Simulation summary

crystal & space group & theory & average formation energy E$_f$ for a vacancy set [eV] \\
\hline
orthorhombic Al$_5$ZnZr$_8$ & Cmmm, No. 65 & r²SCAN & 2.25 \\
orthorhombic NiLaGe$_2$ & Cmcm, No. 63 & r²SCAN & 1.60 \\
orthorhombic AlFeMn$_2$Zr$_2$ & Cmcm, No. 63 & r²SCAN & 2.51 \\
tetragonal zirconium digermanide & I4$_1$/amd, No. 141 & r²SCAN & 0.82 \\
orthorhombic ordered Hf$_{1.5}$Zr$_{0.5}$Si & Fmm2, No. 42 & r²SCAN & 3.53 \\
orthorhombic hafnium monosilicide & Cmcm, No. 63 & r²SCAN & 2.06 \\
Fe4GaAl3 & Pmmm & r²SCAN & 1.29 \\
orthorhombic ZnZr$_5$Sb$_2$ & Cmcm, No. 63 & r2SCAN+rVV10 & 2.11 \\
cubic Ni$_{16}$Nb$_6$Si$_7$ & Fm$\bar{3}$m, No. 225 & r²SCAN & 1.68 \\
Zr2Fe2GeSi & Pmma & r²SCAN & 2.42 \\
hexagonal Al$_3$Zr$_2$Si & P6$_3$/mmc, No. 194 & r²SCAN & 0.94 \\
orthorhombic TcMo$_3$Nb$_3$ & Pnma, No. 62 & r²SCAN & 3.16 \\